{"formula": "amorphous InGaZnO4 of low density (5.53 g/cm³)", "case": "O atom (bonded to 3 In and 1 Zn; 3.63 Å from the defect) at interstitial H (charge +1; as a hydroxyl; nearest metals Zn at 2.5 Å, In at 2.6 Å, In at 2.6 Å, In at 2.7 Å and Ga at 2.9 Å)", "xc": "LAK on r2SCAN geometries", "remark": "such values missed their lab check; a learned potential made the glass", "¹⁷O C_Q [MHz]": -2.74}